First-principles data

A recoil event initiated on the phosphorus sublattice of gallium phosphide (space group F-43m) (4-fold coordinated by Ga, 144 atoms in the cell, 0 K, knock-on direction ≈3° from [-1-1-1] and 3° from an outward bond vector, Ga atom 2.4 Å ahead and 0.1 Å off that line, one run with recoil energy 14.3 eV) was studied in r2SCAN molecular dynamics (remark: the pseudopotentials are a few % off in the closest collision), where its excess potential energy over the defect-free crystal at t = 3.6 fs equals 1.02 eV, its excess potential energy over the defect-free crystal at t = 6.12 fs equals 3.55 eV, its excess potential energy over the defect-free crystal at t = 9.06 fs equals 8.37 eV, its excess potential energy over the defect-free crystal at t = 12.87 fs equals 10.61 eV, its excess potential energy over the defect-free crystal at t = 16.93 fs equals 5.09 eV and its excess potential energy over the defect-free crystal at t = 26.25 fs equals 1.44 eV.